BaSrHfGeO6 in F-43m, #216
functional: GGA-PBEsol
remark: doubtful
effective mass of electrons: 0.45 m_0

Ba2TiSnO6 in P4/mmm, #123, under biaxial strain of -1.6% in the (100) plane
functional: GGA-PBEsol
remark: doubtful
effective mass of electrons: 0.65 m_0

Sr2HfPbO6 in P4/mmm
functional: GGA-PBEsol
effective mass of electrons: 0.22 m_0

HgBe3S4 in P3m1, #156
functional: GLLB-SC
effective mass of electrons: 0.42 m_0

GeZn3O4 in P3m1, #156
functional: AM05
effective mass of electrons: 0.25 m_0

rhombohedral BaTiO3 in R3m, +0.8% uniaxial strain along [0001]
functional: GGA-PBE
effective mass of electrons: 1.75 m_0
experiment: unstrained BaTiO3 (P4mm): electron mass 6.5 m_e

ordered Ge0.75Si0.25O2 in Immm, #71
functional: GGA-PBEsol
effective mass of electrons: 0.28 m_0

monoclinic HfO2 in P21/c, +5.4% shear strain between [001] and [010]
functional: GGA-PBE
effective mass of electrons: 1.54 m_0

ordered Sn0.5Si0.5O2 in Pmma, #51, external pressure of 3 GPa
functional: GGA-PBE
effective mass of electrons: 0.52 m_0

CuGaW2O8 in P2
functional: GGA-PBE
effective mass of electrons: 1.54 m_0

indium oxide in P3121, #152, under biaxial strain of +1% in the (11-20) plane
functional: GGA-PBEsol
remark: doubtful: the gap is so narrow that the bands may be inverted
effective mass of electrons: 0.13 m_0
experiment: unstrained In2O3 (Ia-3): electron mass 0.3 m_e (density-of-states)

Al5C3N in P63/mmc, #194
functional: GGA-PBE
effective mass of electrons: 0.35 m_0